First-principles data

compound	symmetry	case	functional	remark	result
intermetallic PtCuAl4	C2/m, No. 12	(100) surface plane, t_film = 6.7 Å	HSE06 hybrid DFT	doubtful: it includes the strain energy of another functional's geometry	surface energy γ 1.36 J/m^2
copper hafnium selenide Cu2HfSe3	P21/m, No. 11	ultrathin sheet, 2 monolayers	HSE06+D3(BJ)	-	electron affinity (EA) 4.21 eV